Calculations on the ligand transfer F* + BCl3 → Cl* + BFCl2, which hands Cl to a top Hf atom (originally bonded to 6 F) on HfF4(100) (1.52 nm² cell) with ωB97M-V//r²SCAN+rVV10 (remark: r2SCAN+rVV10 missed its lab check on barriers; a more strongly bound state lies off this path) yield an overall energy barrier, desorption included (largest energy rise from any state to any later state) of 0.28 eV.
Calculations on F diffusion into the Rh(110) surface (F areal density 1.6 nm⁻², from the energetically preferred site in the top 2.15 Å to that 2.15–4.3 Å below the surface) with r²SCAN+rVV10 on rescaled rev-vdW-DF2 geometries (remark: not checked against measurements; a host atom moved far off its site) yield an E<sub>a</sub> (overall, without ZPE) of 1.32 eV.
With r²SCAN+rVV10 on rescaled rev-vdW-DF2 geometries, we obtain for B ingress at the Al-terminated (100) face of NiAl (B areal density 1.5 nm⁻², from the energetically preferred site in the top 2.15 Å to that 2.15–4.3 Å below the surface) (remark: not checked against measurements; a host atom moved far off its site; metastable, as a structure with a displaced host atom lies lower; run without spin, though it may be magnetic; a lower route may have been missed) an E<sub>a</sub> (overall, without ZPE) of 0.93 eV.
With rev-vdW-DF2, we obtain for H diffusion into the Mo(100) surface (H_ads → H_sub for the weakest-bound of 8 adatoms per cell (10.1 atoms nm⁻²), minimum-energy sites, subsurface site taken within the first 2.15 Å, coadsorbates staying on the surface) (remark: not checked against measurements; the saddle leads to a state with another adatom moved) an E<sub>a</sub> (overall, without ZPE) of 0.99 eV, a ΔZPE‡ of 0.03 eV and a rate prefactor ν at 300 °C of 7.8e+12 s⁻¹.
Calculations on the reaction N-H* + V(NMe2)4 → N-V(NMe2)3* + HNMe2 (first ligand exchange) on β-Si<sub>3</sub>N<sub>4</sub>(0001) bearing 6.0 NH<sub>2</sub> groups and 6.0 NH groups per nm² (1.50 nm² simulation cell) with HSE06-D3(BJ)//r²SCAN+rVV10 (remark: r2SCAN+rVV10 missed its lab check on barriers; includes a rearrangement after desorption) yield an overall activation energy, largest rise from any state to a later one, with desorption included of 1.45 eV.
With rev-vdW-DF2//r²SCAN+rVV10, we obtain for the reaction O-Sb(OEt)2* + Se(SiMe3)2 → O-Sb(OEt)(Se(SiMe3))* + SiMe3(OEt) (ligand swap with a co-reactant; following O-H* + Sb(OEt)3 → O-Sb(OEt)2* + EtOH; the grafted Sb is bonded to one O of the surface) on α-cristobalite SiO2(101) with 4.9 single silanols per nm² (1.63 nm² cell) (remark: not checked against measurements; includes a rearrangement after desorption) an overall activation energy, largest rise from any state to a later one, with desorption included of 0.91 eV.
Calculations on outward C diffusion at Ti(0001) (C areal density 1.9 nm⁻², from the energetically preferred site 2.15–4.3 Å below the surface to that in the top 2.15 Å) with rev-vdW-DF2 (remark: this method missed its lab check; magnetic, but relaxed without spin; a whole plane shifted sideways, so it may depend on the slab's size) yield an E<sub>a</sub> (overall, without ZPE) of 1.61 eV, a ΔZPE‡ of -0.03 eV and a rate prefactor ν at 300 °C of 8.9e+12 s⁻¹.
With HSE06-D3(BJ)//r²SCAN+rVV10, we obtain for the reaction OH* + H2S → SH* + H2O (surface group's replacement) on hydroxyl-terminated hexagonal La<sub>2</sub>O<sub>3</sub>(0001) with a surface OH density of 10.0 nm⁻² (1.20 nm² simulation cell) (remark: not checked against measurements; no saddle was found; the barrier from the intact adsorbed state is unknown; the product isn't quite the equation's) an overall activation energy, largest rise from any state to a later one, with desorption included of 0.32 eV.
Calculations on F in-diffusion at Ir(211) (stepped surface) (F_ads → F_sub for the weakest-bound of 4 adatoms per cell (5.5 atoms nm⁻²), minimum-energy sites, subsurface site taken within the first 2.15 Å, coadsorbates staying on the surface) with rev-vdW-DF2 (remark: not checked against measurements; the saddle leads to a state with a displaced host atom) yield an E<sub>a</sub> (overall, without ZPE) of 4.91 eV, a ΔZPE‡ of -0.02 eV and a rate prefactor ν at 300 °C of 1.6e+12 s⁻¹.
With RPBE//r²SCAN+rVV10, we obtain for the reaction O-H* + O-Al(OH)2* → (O)2Al(OH)* + H2O (condensation; following O-H* + AlMe3 → O-AlMe2* + CH4 and then O-AlMe2* + H2O → O-AlMe(OH)* + CH4 and then O-AlMe(OH)* + H2O → O-Al(OH)2* + CH4; the grafted Al is bonded to one O and one OH of the surface) on hydroxylated α-Al<sub>2</sub>O<sub>3</sub>(0001) (15.3 bridging OH nm⁻²) (computational cell spanning 1.37 nm^2) (remark: not checked against measurements; the path ends above the lowest product, and the step's own rise may be far lower) an overall activation energy (maximum energy increase from any state to any later state, including desorption) of 0.75 eV.
With RPBE//r²SCAN+rVV10, we obtain for the ligand transfer F* + SiCl4 → Cl* + SiFCl3, which hands Cl to a top Zr atom (originally bonded to 5 F and 3 O; already with 1 Cl in place of as many F) on fluorine-terminated m-ZrO<sub>2</sub>(-111) with a F surface density of 18.0 nm⁻² (in-plane supercell area: 1.33 nm2) (remark: r2SCAN+rVV10 missed its lab check on barriers; a higher saddle may lie on the way; the product has a lower form; the starting surface has a lower form; the surface is metastable, as it has a lower form) an overall energy barrier, desorption included (largest energy rise from any state to any later state) of 2.52 eV.
Calculations on the reaction CoCp(CO)2 → Co(C5H5)(CO)* + CO (neutral ligand's displacement) on hydroxylated monoclinic HfO2(-111), with 2.3 terminal OH and 2.3 bridging OH per nm² (1.31 nm² cell) with HSE06-D3(BJ)//r²SCAN+rVV10 (remark: not checked against measurements; a spin crossing wasn't calculated; the barrier may be largely the molecule's release from another site) yield an overall activation energy, largest rise from any state to a later one, with desorption included of 1.57 eV.